First-principles data

Task: estimate the r2SCAN result for P1 Sr4 Ta1 (space group P4/nmm).
Answer: largest atomic moment 0.08 μB, magnetisation 0.00 T, size of the spin polarisation at Fermi level 0.00 % and lead of parallel spins over the best other order -125 meV per magnetic atom

Q: What does r2SCAN give for C1 Co2 Cr3 Si1 (space group Fd-3m) (remark: the magnetic order is undecided)?
A: The largest atomic moment is 1.18 μB, the magnetisation is 0.94 T, the size of the spin polarisation at Fermi level is 72 % and the lead of parallel spins over the best other order is 0.0 meV per magnetic atom.

Task: estimate the r2SCAN result for W3CrPt8 (space group Fmmm).
Answer: largest atomic moment 2.89 μB, magnetisation 0.00 T, size of the spin polarisation at Fermi level 0.00 % and lead of parallel spins over the best other order -95 meV per magnetic atom

Q: What does r2SCAN+U give for Al1 Li2 Mn2 Ni1 O8 (space group P21)?
A: The largest atomic moment is 2.62 μB, the magnetisation is 0.00 T and the lead of parallel spins over the best other order is -13 meV per magnetic atom.

Q: What does r2SCAN give for Fe1 Sb6 Ti5 (space group P-3m1)?
A: The largest atomic moment is 2.78 μB, the magnetisation is 0.00 T and the size of the spin polarisation at Fermi level is 0.00 %.

Task: estimate the r2SCAN+rVV10 result for Au4 O10 Pb2 (space group C2/m).
Answer: largest atomic moment 0.56 μB, magnetisation 0.00 T and lead of parallel spins over the best other order -1 meV per magnetic atom

Task: estimate the r2SCAN result for Ba2 Se5 V2 (space group I4/mmm).
Answer: largest atomic moment 2.02 μB, magnetisation 0.20 T, size of the spin polarisation at Fermi level 1 % and lead of parallel spins over the best other order 27 meV per magnetic atom

Q: What does r2SCAN give for Co8 Sn1 (space group R-3)?
A: The largest atomic moment is 2.02 μB, the magnetisation is 1.62 T, the size of the spin polarisation at Fermi level is 71 % and the lead of parallel spins over the best other order is 184 meV per magnetic atom.

Q: What does r2SCAN give for Al3 Pt2 V1 (space group P-3m1) (remark: the magnetic order is undecided)?
A: The largest atomic moment is 2.14 μB, the magnetisation is 0.02 T and the size of the spin polarisation at Fermi level is 6 %.

Q: What does r2SCAN+rVV10 give for Cu2 Ni1 S6 W1 (space group P63/mmc) (remark: the magnetic order is undecided)?
A: The largest atomic moment is 1.08 μB, the magnetisation is 0.00 T and the size of the spin polarisation at Fermi level is 0.00 %.

Task: estimate the r2SCAN result for B3 Cr2 La2 (space group Pmma).
Answer: largest atomic moment 2.69 μB, magnetisation 0.00 T, size of the spin polarisation at Fermi level 0.00 % and lead of parallel spins over the best other order -20 meV per magnetic atom

Q: What does r2SCAN give for Fe3CoN (space group Pm-3m)?
A: The largest atomic moment is 2.54 μB, the magnetisation is 2.16 T, the size of the spin polarisation at Fermi level is 83 % and the lead of parallel spins over the best other order is 94 meV per magnetic atom.

Q: What does r2SCAN give for Mn2PtGe (space group P4/mmm)?
A: The largest atomic moment is 3.87 μB, the magnetisation is 0.00 T, the size of the spin polarisation at Fermi level is 0.00 % and the lead of parallel spins over the best other order is -123 meV per magnetic atom.

Q: What does r2SCAN give for Al3 Cr1 Ru1 (space group Cmcm)?
A: The largest atomic moment is 2.92 μB, the magnetisation is 0.00 T, the size of the spin polarisation at Fermi level is 0.00 % and the lead of parallel spins over the best other order is -17 meV per magnetic atom.

Q: What does r2SCAN+rVV10 give for Mn1 Se3 Zr1 (space group P21/m)?
A: The largest atomic moment is 4.24 μB, the magnetisation is 0.00 T and the lead of parallel spins over the best other order is -40 meV per magnetic atom.

Task: estimate the r2SCAN result for CdTi2Te4 (space group Fd-3m).
Answer: largest atomic moment 0.96 μB, magnetisation 0.11 T, size of the spin polarisation at Fermi level 100 % and lead of parallel spins over the best other order 11 meV per magnetic atom

Q: What does r2SCAN give for SrRhAl (space group P4/nmm) (remark: the magnetic order is undecided)?
A: The largest atomic moment is 0.11 μB, the magnetisation is 0.01 T and the size of the spin polarisation at Fermi level is 4 %.

Task: estimate the PBEsol result for C13 Mn1 Ti15 (space group R3m).
Answer: largest atomic moment 1.79 μB, magnetisation 0.00 T, size of the spin polarisation at Fermi level 0.00 % and lead of parallel spins over the best other order -16 meV per magnetic atom

Task: estimate the r2SCAN result for Cr1 Mn2 O6 (space group P42/mnm).
Answer: largest atomic moment 2.42 μB, magnetisation 0.00 T and lead of parallel spins over the best other order -39 meV per magnetic atom

Task: estimate the r2SCAN result for Fe1 Ru1 Y2 (space group I4/mmm).
Answer: largest atomic moment 3.01 μB, magnetisation 0.00 T, size of the spin polarisation at Fermi level 0.00 % and lead of parallel spins over the best other order -59 meV per magnetic atom

Q: What does r2SCAN give for Hf1 Mn1 Zn2 (space group P63/mmc)?
A: The largest atomic moment is 4.10 μB, the magnetisation is 0.00 T, the size of the spin polarisation at Fermi level is 0.00 % and the lead of parallel spins over the best other order is -96 meV per magnetic atom.

Q: What does r2SCAN give for O5 Ru2 (space group C2/c)?
A: The largest atomic moment is 0.96 μB, the magnetisation is 0.00 T, the size of the spin polarisation at Fermi level is 0.00 % and the lead of parallel spins over the best other order is -105 meV per magnetic atom.

Q: What does r2SCAN give for F4 Hg1 Mn1 (space group I41md)?
A: The largest atomic moment is 4.20 μB, the magnetisation is 0.00 T and the lead of parallel spins over the best other order is -20 meV per magnetic atom.

Q: What does r2SCAN+rVV10 give for Nb1 Te3 V1 (space group P3m1) (remark: the magnetic order is undecided)?
A: The largest atomic moment is 2.03 μB, the magnetisation is 0.00 T, the size of the spin polarisation at Fermi level is 0.00 % and the lead of parallel spins over the best other order is -1.8 meV per magnetic atom.

Q: What does r2SCAN give for Fe1 Ga2 Sn1 (space group I-4) (remark: the magnetic order is undecided)?
A: The largest atomic moment is 2.72 μB, the magnetisation is 0.37 T, the size of the spin polarisation at Fermi level is 8 % and the lead of parallel spins over the best other order is 0.0 meV per magnetic atom.

Task: estimate the r2SCAN result for O2 Sc1 Zn1 (space group P3).
Answer: largest atomic moment 0.14 μB, magnetisation 0.01 T, size of the spin polarisation at Fermi level 63 % and lead of parallel spins over the best other order 15 meV per magnetic atom

Task: estimate the r2SCAN result for Ga2 Mn3 (space group I4/mmm).
Answer: largest atomic moment 3.68 μB, magnetisation 0.04 T, size of the spin polarisation at Fermi level 1 % and lead of parallel spins over the best other order -62 meV per magnetic atom
In the lab, Mn1.5Ga (alloy, L1_0, P4/mmm) shows a saturation magnetisation of 0.578 T (film, 300 K, on GaAs (001)).

Task: estimate the r2SCAN result for Cu2 F9 K3 (space group R-3c).
Answer: largest atomic moment 1.17 μB, magnetisation 0.00 T and lead of parallel spins over the best other order -2 meV per magnetic atom

Q: What does r2SCAN give for C1 Mn2 Mo1 (space group C2221)?
A: The largest atomic moment is 2.71 μB, the magnetisation is 1.26 T, the size of the spin polarisation at Fermi level is 4 % and the lead of parallel spins over the best other order is 65 meV per magnetic atom.

Q: What does r2SCAN give for Cu2 O5 Ti1 (space group Cmcm)?
A: The largest atomic moment is 0.90 μB, the magnetisation is 0.00 T and the lead of parallel spins over the best other order is -101 meV per magnetic atom.

Q: What does r2SCAN give for Au1 Ba2 O8 P2 (space group C2/m)?
A: The largest atomic moment is 0.48 μB, the magnetisation is 0.00 T and the lead of parallel spins over the best other order is -44 meV per magnetic atom.

Task: estimate the r2SCAN+U result for Fe1 O5 Sc1 Ta1 (space group Cmc21).
Answer: largest atomic moment 3.40 μB and lead of parallel spins over the best other order -20 meV per magnetic atom